{"formula": "orthorhombic Cl3 K2 Tl1", "sg": "Immm", "case": "(001)-oriented surface, 13.3 Å slab", "xc": "r2SCAN+D3(BJ)-ATM", "electron affinity (EA) [eV]": 0.92}
{"formula": "NaTl2CrCl6", "sg": "P-3m1", "case": "(10-10) surface, 11.9 Å film", "xc": "DFT (PBEsol)", "electron affinity (EA) [eV]": 4.06}
{"formula": "trigonal Al1 In3 N3 P1", "sg": "P3m1", "case": "(11-20)-oriented surface, 8.9 Å slab", "xc": "vdW-DF2", "electron affinity (EA) [eV]": 4.65}
{"formula": "rhombohedral In2 Te3", "sg": "R-3c", "case": "(0001)-oriented surface, 10.0 Å slab", "xc": "DFT (PBEsol)", "electron affinity (EA) [eV]": 5.30}
{"formula": "In2SeS", "sg": "P63mc", "case": "sheet, 2 layers", "xc": "DFT-LDA", "electron affinity (EA) [eV]": 4.79}
{"formula": "orthorhombic ordered Sn0.5Ge0.25Si0.25", "sg": "Ama2", "case": "(100)-oriented surface, d_slab = 8.5 Å, hydrogen termination", "xc": "DFT (PBEsol)", "electron affinity (EA) [eV]": 3.71}
{"formula": "In3Al2PSb4", "sg": "R3m", "case": "(11-20) surface, 4.4 Å film", "xc": "r2SCAN meta-GGA", "electron affinity (EA) [eV]": 3.61}
{"formula": "monoclinic ordered WS1.5Te0.5", "sg": "C2/m", "case": "2D sheet, 3 ML", "xc": "HSE06+D3(BJ)", "remark": "doubtful", "electron affinity (EA) [eV]": 4.34}
{"formula": "SrCaCr2O8", "sg": "I-4m2", "case": "(100) surface, 3.7 Å film", "xc": "HSEsol", "electron affinity (EA) [eV]": 3.68}
{"formula": "tetragonal ordered In0.25Ga0.25Al0.5P", "sg": "I-42m", "case": "(100)-oriented surface, 8.4 Å slab", "xc": "HSE06 hybrid DFT", "electron affinity (EA) [eV]": 4.05}
{"formula": "Ga2PAs", "sg": "Pca21", "case": "(100) surface, 10.2 Å film", "xc": "DFT (PBEsol)", "electron affinity (EA) [eV]": 4.16}
{"formula": "RaPbTeO6", "sg": "P312", "case": "(11-20) surface, 11.0 Å film", "xc": "HSE06 hybrid DFT", "electron affinity (EA) [eV]": 4.76}
{"formula": "AsP5", "case": "sheet", "xc": "HSE06 hybrid DFT", "remark": "doubtful", "electron affinity (EA) [eV]": 3.85}
{"formula": "orthorhombic K1 Li1 O1", "sg": "Cmce", "case": "(010)-oriented surface, 9.5 Å slab", "xc": "r2SCAN+D4", "electron affinity (EA) [eV]": 1.85}
{"formula": "trigonal ordered InTe0.5Se0.5", "sg": "P-3m1", "case": "2D sheet, 2 ML", "xc": "r2SCAN+D3(BJ)", "electron affinity (EA) [eV]": 4.48}
{"formula": "orthorhombic Ba3 Ge1 O1", "sg": "Pnma", "case": "(100)-oriented surface, 15.1 Å slab", "xc": "sX-LDA", "electron affinity (EA) [eV]": 1.93}
{"formula": "trigonal Ge1 I1 K1 O6", "sg": "P312", "case": "(11-20)-oriented surface, 5.0 Å slab", "xc": "DFT-LDA", "electron affinity (EA) [eV]": 4.81}
{"formula": "orthorhombic Se1 Sr3 Te2", "sg": "Immm", "case": "(010)-oriented surface, 13.0 Å slab", "xc": "HSE06 hybrid DFT", "electron affinity (EA) [eV]": 2.24}
{"formula": "orthorhombic Cu2 Hg1 S2 Se2 Si1", "sg": "Fmm2", "case": "(110)-oriented surface, 8.3 Å slab", "xc": "HSE06 hybrid DFT", "electron affinity (EA) [eV]": 5.53}
{"formula": "pyrite-type FeTe2", "case": "(001)-oriented surface, 15.4 Å slab", "xc": "DFT-LDA", "electron affinity (EA) [eV]": 4.78}
{"formula": "CdTe", "sg": "P42/mnm", "case": "(101) surface, 11.9 Å film", "expt.": "CdTe (F-43m): electron affinity = 4.5 eV (300 K)", "xc": "HSE12+SOC", "electron affinity (EA) [eV]": 3.56}
{"formula": "hexagonal Cu1 K1 Te1", "sg": "P-6m2", "case": "(11-20)-oriented surface, 19.7 Å slab", "xc": "HLE16", "electron affinity (EA) [eV]": 2.64}
{"formula": "tetragonal Br2 Cl1 In2 K1", "sg": "I4/mmm", "case": "(110)-oriented surface, 6.4 Å slab", "xc": "DFT (PBEsol)", "electron affinity (EA) [eV]": 2.21}
{"formula": "monoclinic Ba1 Bi2 O4", "sg": "C2/m", "case": "2D sheet, 2 ML", "xc": "HISS+SOC", "electron affinity (EA) [eV]": 1.65}